First-principles data

Formula & Theory & Remark & ΔE_seg (reference: most stable solute site in bulk Cu, negative = segregation favored) [eV] \\
\hline
B diffusion along the Σ11 symmetric tilt grain boundary of fcc Cu with boundary plane (113) and tilt axis [1-10] & r2SCAN & this method missed its lab check & -1.19 \\